At the transition-state theory on r2SCAN+rVV10 (no better than guessing on published processes) level, the initial uptake of HfI4 after the inhibitor trimethoxy(propyl)silane (100 Pa; a layer with a one-molecule gap in each cell wherever it stays) on bare W(110) surface relative to amorphous SiO2 with 4.1 OH nm⁻² (at 10 Pa precursor) (remark: this method missed its lab check on sticking probabilities; first steps on ideal surfaces, not a film's selectivity; one patch of a glass that a learned potential made; the reference surface relaxed to a lower form; the slab has a lower form; this approach missed its lab check on selectivity) shows a log10[uptake rate on W(110) / uptake rate on SiO2] at 150 °C of 0.0.